Simulation summary

* ZnBiO3 (R3, no. 146): HSE theoretical least direct gap 2.25 eV, theoretical band gap with spin-orbit coupling 1.47 eV, theoretical least direct gap with spin-orbit coupling 2.23 eV